First-principles data

formula	case	method	remark	result
clean GaN(000-1)-2×2 with Ga adatoms	neutral Sn atom on Ga's site, 1.05 nm² cell	rev-vdW-DF2//r2SCAN+rVV10	r2SCAN+rVV10 missed its lab check; the polar slab has an unscreened field; the reference has a trapped carrier, so it depends on that one's depth	E_seg (layer 6 → adatom site), negative if favorable -1.53 eV; segregation energy from the 6th to the 2nd atomic layer, negative if favorable -0.70 eV; fourth-layer segregation energy, referenced to the sixth layer, negative if favourable -0.24 eV
clean adatom-covered Ge(111)-(2×2) surface	neutral Al atom on Ge's site, 1.66 nm² cell	r2SCAN+rVV10	this method missed its lab check; may include the trapping of the dopant's carrier	E_seg (layer 6 → adatom site), negative if favorable -0.18 eV; segregation energy from layer 6 to an outermost-layer site under an adatom, negative if favored -0.03 eV; E_seg, 6th atomic layer → surface-layer 3-fold site, negative if favorable 0.34 eV; segregation energy from the 6th to the 2nd atomic layer, negative if favorable -0.05 eV; ΔE_seg(L6→L3), negative for favourable segregation -0.12 eV